Computed values

According to HSE06 hybrid DFT, a thin film exposing the (10-10) face of Al3CuNi2Y3 (thickness ≈ 12 Å, indices referred to the ordered cell) has a theoretical energy band gap of 0.00 eV.

At the rVV10 level, GeRhTe3 in R-3 (remark: doubtful: it relaxed to a cell whose proportions differ from the given one's by over 8%) shows a lowest zone-centre optic mode frequency (negative when imaginary) of 39.73 cm-1.

At the HSE06 hybrid DFT level, the Cd3O2S(010) surface in Cc, no. 9 (11.3 Å slab) shows a theoretical direct band gap of 1.697 eV.

At the AM05 level, ordered Hf0.25Zr0.75IrNi in Cm, no. 8 (remark: doubtful: it includes the strain energy of another functional's geometry) shows an alloy formation enthalpy from the Cmcm parent compounds HfIrNi and ZrIrNi of 0.493 meV atom⁻¹.

At the DFT-LDA level, PdAuBi6 in R-3 shows a theoretical energy band gap of 0.00 eV.

At the rMS-RPBEl level, an isolated sheet of ordered PtS0.5Se1.5 in P2_1/m, no. 11 (2 layers thick) shows a CBM depth below vacuum of 4.36 eV.

At the DFT (PBEsol) level, a neutral Ge-on-Si antisite defect (site 1 of 5) in Ge7Si5 in Pm, no. 6 (supercell of 24 atoms) shows a theoretical largest E_g near the Fermi energy of 0.394 eV and a theoretical energy separation between the highest filled and lowest empty states of 0.394 eV.

According to MS-PBEl, a Sn-for-In substitution in InNb2Hf2 in I4/mmm, no. 139 (1/5 substitution) (remark: doubtful: it includes the strain energy of another functional's geometry) has an energy of substitution of -0.37 eV.

At the HSEsol level, the (11-20) surface of Ti3MoC4 in R-3m (7.6 Å film) shows a N(E) within ~0.2 eV of E_F of 0.252 states/eV per atom.

At the HSE06 hybrid DFT level, a Fe-for-Rh substitution (13-fold site) in Rh6Mg5P in C2/m, no. 12 (1/12 substitution) (remark: doubtful: it includes the strain energy of another functional's geometry) shows an energy of substitution of 0.86 eV.

At the r2SCAN meta-GGA level, the MoV2O6(100) surface in P4_2/mnm, no. 136 (7.0 Å slab) shows a mean nearest-neighbour distance of 1.852 angstrom, a film thickness (nucleus to nucleus) of 6.808 angstrom and a separation of the closest pair of atoms of 1.792 angstrom.

At the DFT-LDA level, the Au2IrMg3(101) surface in P4/mmm, no. 123 (15.0 Å slab) shows a work function of 4.24 eV.

At the DFT (PBEsol) level, BaGeOsO6 in P312, no. 149 shows an E_form of -1.78 eV/atom.

At the AM05 level, a neutral Cu interstitial in CuHg2GaTe4 in I-4 (32-atom cell, from the pure elements) (remark: doubtful: it includes the strain energy of another functional's geometry) shows a ΔE_f of 0.99 eV.

At the HSE06+D3 level, an isolated sheet of ordered ZrS1.75Se0.25 in Cm, no. 8 (2 layers thick) shows an IP of 6.88 eV.

According to AK13, Cu4Zn2SnGeSe8 in Amm2 (remark: doubtful: the gap is so narrow that the bands may be inverted) has a direction-averaged hole mass m_h (harmonic mean) of 0.238 m₀.